Calculated properties

| Crystal | Space group | Case | Theory | Remark | Result |
|---|---|---|---|---|---|
| gaseous ZrMe(OMe) | - | name: methoxo(methyl)zirconium | CCSD(T)//ωB97X-D3(BJ) | not checked against measurements; a ground state's spin is unsure | first vertical ionization energy 6.20 eV; adiabatic IP 5.84 eV; EA_v 0.72 eV; electron affinity E(optimized neutral) − E(optimized anion) 0.82 eV |
| GaN | - | lithium-boron pair (LiGa–BGa), lowest-energy configuration for each charge state | HSE | not checked against measurements | double acceptor level (-/2-) above Ev 1.42 eV; pressure coefficient of ε(-1/-2) − EV -7 meV/GPa; pressure coefficient of EC − ε(-1/-2) 45 meV/GPa |
| amorphous mixed oxide of indium, gallium and zinc in the atomic proportions 3:1:2 | - | O atom (of a hydroxyl; neighbours Zn at 1.99 Å (which has 4 O), In at 2.16 Å (6 O), Ga at 2.30 Å (5 O); H at 0.973 Å; 0.97 Å from the defect) at interstitial H (charge +1; as a hydroxyl; nearest metals Zn at 2.5 Å, In at 2.7 Å, Ga at 2.8 Å, Ga at 3.0 Å and In at 3.1 Å) | r²SCAN | such values missed their lab check; a learned potential made the glass; the structure isn't a minimum in HSE06 | electric quadrupole coupling constant C_Q of the O-17 nucleus -5.94 MHz; quadrupolar asymmetry parameter ηQ 0.56 |
| carbon-doped oxide (SiCOH) with one CH3 for every three Si (amorphous Si30C10O55H30 model) | - | reaction Si-CH3 + NH3 → Si-NH2 + CH4 of one molecule with one Si-CH3 bond, at the bond with the lowest-energy activated complex found | rev-vdW-DF2 on r2SCAN+rVV10 geometries | barely checked against measurements; the glass is a bond-switching model; probably about 0.2 eV too low, to judge by coupled cluster on molecules | activation energy relative to the molecule's lowest-energy state next to the bond 1.91 eV |
| amorphous InGaZnO4 (cooled at 270 K/ps) | - | In atom (bonded to 5 O; 3.66 Å from the defect) at an O vacancy (charge 0; the missing O was bonded to 3 In and 1 Ga; nearest metals In at 1.5 Å, In at 2.1 Å, In at 2.4 Å, Ga at 2.8 Å and In at 3.7 Å) | HSE06 on r2SCAN geometries | such values missed their lab check, which had only other elements; a learned potential made the glass | ¹¹⁵In NQCC (C_Q) 188 MHz |
| freestanding (111)-oriented ZrO2 thin film 5 cation layers thick, cut from the ferroelectric orthorhombic Pca2_1 phase | - | polar axis: c, biaxial strain: +3%, adsorbates: none | r2SCAN+rVV10 | not checked against measurements | average bond distance in metal layer 1 counting from the positively polarised surface 2.121 Å; average bond distance in metal layer 2 counting from the positively polarised surface 2.138 Å; average bond distance in metal layer 3 counting from the positively polarised surface 2.139 Å; average bond distance in metal layer 4 counting from the positively polarised surface 2.143 Å; average bond distance in metal layer 5 counting from the positively polarised surface 2.127 Å |
| amorphous mixed oxide of indium, gallium and zinc in the atomic proportions 1:1:4 | - | H atom (of a hydroxyl; nearest O at 1.003 and 1.73 Å; its O has Zn at 2.03 Å (which has 4 O), Zn at 2.05 Å (4 O), Zn at 2.10 Å (4 O)) at interstitial H (charge -1; as a hydroxyl; nearest metals Zn at 2.5 Å, Zn at 2.5 Å, Zn at 2.5 Å, Zn at 2.6 Å and Zn at 3.1 Å) | HSE06 on r2SCAN geometries | such values missed their lab check, which had only other elements; a learned potential made the glass; metals trap two of the electrons, and in HSE06 such forms are almost never as stable as charge +1 | nuclear quadrupole coupling constant C_Q of ²H 0.187 MHz; quadrupolar asymmetry parameter ηQ 0.03 |
| Ti6Si2B | P-62m, hexagonal | r2SCAN-optimized geometry | HSE06 + Boltzmann transport with a constant mean free path | the same calculation in r2SCAN missed its lab check; so anisotropic that a polycrystal's value can lie far from the mean | apparent carrier density 1/(e·abs(⟨RH⟩)) at 295 K 1.19 ×10²² cm⁻³ |
| carbon segregated at the Ir(111)∥TiN(001) coincidence interface | - | minimum-energy site, areal solute density 1/1.02 nm⁻², commensurate 16:11 surface cells, θ = 4.3°, ε(TiN) = 3.6%, 0.3% | r²SCAN | an idealized interface, with no sites tried inside the TiN | solute-to-nearest-N distance for the C solute 1.35 Å; Q_Bader(C solute) 0.01 e; carbon solute atomic volume from Voronoi analysis 8.6 Å3 |
| SrTiO3 (perovskite, 8 f.u. cell, 2 Sn in place of Ti) | - | one quasi-random cell, stress-free, space group Cmc21, pseudocubic axes a ≤ b ≤ c, single domain at 0 K and fixed strain | DFT-LDA | the same calculation in r2SCAN+rVV10 missed its lab check; functionals disagree over twofold along one direction; the cell is polar, so this may be a frozen ferroelectric's response; omits the quantum motion that keeps real SrTiO3 non-polar | lowest principal value of the static dielectric constant κ 95.3; second-largest eigenvalue of the total (electronic + ionic) dielectric tensor 147; largest principal static dielectric constant 263 |
| rutile GeO2 | - | cobalt at the germanium position (CoGe), lowest-energy configuration for each charge state | DD-r2SCAN | the supercell may bias an open shell's anisotropy; not checked against measurements | minimum principal component of the elastic dipole tensor, charge state -2, Fermi level at the valence band maximum (positive for expansion) 8.2 eV; median eigenvalue of Pij for q = -2 and EF = Ev (positive = lattice expansion) 15.2 eV; highest principal component of the elastic dipole tensor, P_max (charge state -2, Fermi level at the valence band maximum, positive for expansion of the host) 16.4 eV |
| conversion of HF and Si(OH)(OSiH3)3 to SiF(OSiH3)3 and H2O in an aqueous medium | - | in pure water, 1 M undissociated molecules, continuum solvation only | ωB97M-V/C-PCM//B3LYP-D4 | checked against only a few measurements | G(products) − G(reactants) at 25 °C -30.3 kJ mol⁻¹ |
| an isolated pair of neutral Ag and Os atoms | - | lowest electronic state found, relative to the separate atoms | scalar-relativistic ωB97M-V | not checked against measurements; lacks spin-orbit coupling, which matters here | potential energy of interaction with the atoms 1.1 Å apart 162.3 eV; potential energy of interaction with the atoms 1.2 Å apart 103.4 eV; potential energy of interaction with the atoms 1.3 Å apart 66.55 eV; potential energy of interaction with the atoms 1.4 Å apart 43.06 eV; potential energy of interaction with the atoms 1.5 Å apart 27.99 eV; potential energy of interaction with the atoms 1.6 Å apart 18.32 eV |
| amorphous mixed oxide of indium, gallium and zinc in the atomic proportions 2:1:2 | - | O atom (neighbours Ga at 1.83 Å (which has 5 O), Zn at 1.88 Å (4 O), In at 2.12 Å (6 O); 2.44 Å from the defect) at interstitial H (charge 0; as H on metal; nearest metals Zn at 1.7 Å, Zn at 2.0 Å, In at 3.1 Å, Ga at 3.1 Å and Zn at 3.3 Å) | LAK on r2SCAN geometries | a learned potential made the glass; the structure isn't a minimum in HSE06; this form is never the stable one in HSE06 | site-projected s spin magnetisation (PAW sphere) 0.006 electrons; p spin population ρp inside the atom's PAW sphere 0.154 electrons |
| SiO2 on Si(111) (model 2) | - | O atom (bonded to 1 H at 0.96 Å and 1 Si at 1.65 Å with an angle of 116°; 0.7 Å into the amorphous SiO2 from the interface) in a stack | PBEsol ΔSCF on HSE06 geometries | atoms' shifts narrowly missed their lab check; one small model of the interface | O 1s binding energy shift relative to the average inside the amorphous SiO2 -1.12 eV; initial-state contribution to the O 1s core-level shift relative to the mean line inside the amorphous SiO2 -0.31 eV; screening contribution to the O 1s binding energy shift relative to the average in the amorphous SiO2 interior -0.81 eV |
| bare W(110) surface | - | reaction HfCp(NMe2)3 → C11H22HfN3* + H* (by C-H scission; HfCp(NMe2)3 = (cyclopentadienyl)tris(dimethylamido)hafnium) at a full inhibitor layer of 3-hexyne (bound by hexyne → C6H9* + ½ H2; 3.4 per nm²), less one molecule per cell,, 1.48 nm² surface unit cell, gas-phase pressure of 10 Pa | transition-state theory on optB88-vdW//r2SCAN+rVV10 | not checked against measurements; with estimated vibrations | activation energy for reaction out of the adsorbed state from the Arrhenius equation at 250 °C 1.16 eV; log k (base 10, k in s⁻¹) for the surface reaction from the adsorbed state at 250 °C 2.0; log10 of the reverse rate constant in s⁻¹ at 250 °C 8.5; log10 of the reactive sticking probability at 250 °C -10.5 |
| amorphous In-Ga-O with In:Ga = 1:1 | - | nearest metal to an H on metal at an O vacancy holding one H (charge +1) | r2SCAN ΔSCF | not checked against measurements; a learned potential made the glass; without the cell's charged background, about 0.2 eV higher per unit of positive charge; some sites include a lasting rearrangement of the glass | Ga 2p binding energy minus its mean value in the defect-free film (averaged over 8 Ga sites) 0.04 eV; Ga 2p CLS (min. of 8 Ga sites, site BE minus average Ga BE in the defect-free film) -0.26 eV; highest gallium 2p binding-energy shift among the 8 sites occupied by gallium, with that element's mean in the defect-free film taken as zero 0.30 eV; site-averaged gallium 2p core-electron binding energy shift (ΔCEBE) for the 4 sites bonded to 3 oxygen and 1 hydrogen atoms, relative to the gallium mean in the defect-free film 0.01 eV; site-averaged gallium 2p core-electron binding energy shift (ΔCEBE) for the 4 sites bonded to 4 oxygen and 1 hydrogen atoms, relative to the gallium mean in the defect-free film 0.06 eV; In 3d binding energy minus its mean value in the defect-free film (averaged over 4 In sites) 0.09 eV |
| the aqueous cleavage of the Ge-H bond of GeH(SiH3)F-H (a cluster model of SiGe) by HF | - | 3 further explicit waters, etchant at 1 mol/L, associative path | ωB97M-V/SMD//B3LYP-D4 | this method missed its lab check; ωB97M-V's barriers for Ge and SiGe are far above those from measured etch rates | free energy of activation ΔG_act (25 °C, max. rise from reactants or any prior minimum) 125.9 kJ mol⁻¹; log10(k_Eyring/s⁻¹) per bond at 25 °C with 1 mol/L etchant -9.3; decimal logarithm of the second-order Eyring rate coefficient per bond in dm³ mol⁻¹ s⁻¹ at 25 °C and infinite dilution -9.3 |
| the gas-phase dissociative ionization e⁻ + Ir(C5Me5) → Ir⁺ + C5Me5 + 2 e⁻ | - | - | r2SCAN-D4//ωB97X-D3(BJ) | not checked against measurements; a ground state's spin is unsure | thermochemical threshold at 0 K 12.05 eV |
| aqueous [Mn(C3H4N2)(H2O)5]²⁺ | - | octahedral, sextet, ligand bound by 1 ring N, protonated at ring N; ligand, in any protonation state: imidazole | ωB97M-V/SMD//B3LYP-D4 with 12 explicit outer waters | - | net IAO charge on the outer-sphere waters 0.45 e |
| GaAs | - | ruthenium at the gallium position (RuGa), total magnetic moment 1 μB for q = 0 and 2 μB for q = -1 | DD-r2SCAN | the spin is unsure; such values missed their lab check | vertical PL energy, conduction band electron captured by the defect at q = 0 0.11 eV; Franck-Condon photoionization energy for electron release from charge -1 0.42 eV; vertical emission energy for radiative hole capture at charge state -1 0.93 eV; vertical hole photoionization energy of the defect in charge state 0 1.24 eV |
| interstitial H atom in the vicinity of the a-HfO2/a-SiO2 interface | - | site in a-SiO2 at 0.5 Å from interface no. 2, bound to 1 O in the +1 state and to 1 Si in the -1 state | HISS | one site in one model; a metastable level in HSE06; the H stays a proton, with its electrons on the stack's own atoms; the same calculation in HSE06 missed its lab check | defect level (+1/0) above EV of a-HfO2 6.22 eV; defect level (0/-1) above EV of a-HfO2 3.07 eV |
| single V adatom on a free-standing pristine 1T-HfS2 monolayer | - | - | HSE06+rVV10 on r2SCAN+rVV10 geometries | the same calculation in r2SCAN+rVV10 missed its lab check; may not be converged | −ΔE_ads at the most stable site, relative to the free atom 2.97 eV |
| amorphous mixed oxide of indium, gallium and zinc in the atomic proportions 3:1:1 | - | Zn atom (bonded to 4 O; 4.00 Å from the defect) at interstitial H (charge -1; as H on metal; nearest metals Zn at 1.7 Å, In at 1.9 Å, Zn at 2.3 Å, In at 2.7 Å and In at 3.3 Å) | r²SCAN | such values missed their lab check; a learned potential made the glass; usually not the lowest form at this charge; includes a lasting rearrangement of the glass | ⁶⁷Zn quadrupole coupling C_Q (eQV_zz/h) 13.3 MHz; quadrupolar asymmetry parameter ηQ 0.40 |
| Rh–Ba pair (neutral atoms, isolated) | - | lowest electronic state found, classical scattering, repulsive part of the potential, vs. center-of-mass energy | scalar-relativistic CCSD(T) | not checked against measurements; less sure, as one determinant describes the pair poorly | σMT(E = 100 eV) 5.17 Å²; σMT(E = 300 eV) 3.49 Å²; σMT(E = 1000 eV) 2.02 Å² |
| (101)-oriented alpha-cristobalite SiO2 with 4.9 Q3 Si-OH surface sites per nm² | - | band of the O-H stretch of hydrogen-bonded OH bonded to Mo (one mode per cell) at the reacting site after the step O-MoCl4* + H2O → O-MoCl3(OH)* + HCl (earlier: MoCl5 binds at O-H and loses Cl as HCl), A_cell = 1.6 nm² | GGA-PBEsol | the product may have lower forms | mean length of the bonds involved in the stretch 1.037 Å |
| gas-phase abstraction pathway from ZrF4 + CH3 to ZrF3 + CH3F | - | - | transition-state theory with Eckart tunneling on ωB97M-V//ωB97X-D3(BJ) | not checked against measurements | log₁₀[k∞(100 °C)/(cm³ molec⁻¹ s⁻¹)] -40.0; log₁₀[k∞(200 °C)/(cm³ molec⁻¹ s⁻¹)] -34.1; log₁₀[k∞(300 °C)/(cm³ molec⁻¹ s⁻¹)] -30.3; log₁₀[k∞(400 °C)/(cm³ molec⁻¹ s⁻¹)] -27.5 |
| amorphous mixed oxide of indium, gallium and zinc in the atomic proportions 4:1:1 | - | O atom (bonded to 3 In and 1 Zn; 3.13 Å from the defect) at interstitial H (charge -1; as a hydroxyl; nearest metals In at 2.3 Å, Zn at 2.4 Å, In at 2.6 Å, In at 2.7 Å and In at 3.4 Å) | LAK on r2SCAN geometries | such values missed their lab check; a learned potential made the glass; it may ionize in a larger cell; metals trap two of the electrons, and in HSE06 such forms are almost never as stable as charge +1; includes a lasting rearrangement of the glass | electric quadrupole coupling constant C_Q of the O-17 nucleus 3.23 MHz |
| polar orthorhombic (space group No. 29) Hf0.5Zr0.5O2 co-substituted with Al (3.12% of cation sites) and Y (3.12% of cation sites) plus compensating O-site vacancies (1.56% of O sites) | - | fully relaxed (zero stress), one Hf15Zr15AlYO63 SQS realization, single ferroelectric domain, Voigt axes 1 ∥ long lattice vector and 3 ∥ P counted from fluorite | DFT-LDA | not checked against measurements | stiffness coefficient C11 374 GPa; stiffness coefficient C22 391 GPa; stiffness coefficient C33 386 GPa; stiffness coefficient C23 134 GPa; stiffness coefficient C13 122 GPa; stiffness coefficient C12 153 GPa |
| gas-phase reaction Co(tmeda)Cl2 → Co(CH3N(CH2)CH2CH2N(CH3)CH3)Cl + HCl | - | tmeda: tetramethylethylenediamine | r2SCAN-D4//PBE0-D3(BJ) | not checked against measurements; a ground state's spin is unsure | ΔrH(298 K) 251.1 kJ mol⁻¹ |
| reaction Ta((CH3)3CNH)(NH2)* → Ta((CH3)3CNH)(NH)* + H* on N-terminated ε-TaN(10-11) | - | - | rev-vdW-DF2 | this method puts whole depositions too far uphill | reaction energy for separately adsorbed reactants and products -0.91 eV |
| Sc4NCl6 | Pbam | r2SCAN structure, axes c < a < b | r2SCAN + Boltzmann transport with a constant mean free path | not checked against measurements | three-axis average of the transverse orbital MR at a field-mean free path product of 100 T nm 1.3 %; three-axis average of the transverse orbital MR at a field-mean free path product of 1000 T nm 44 %; longitudinal orbital magnetoresistance Δρ/ρ at Bℓ = 100 T nm, averaged over three axes 1.6 %; longitudinal orbital magnetoresistance Δρ/ρ at Bℓ = 1000 T nm, averaged over three axes 56 % |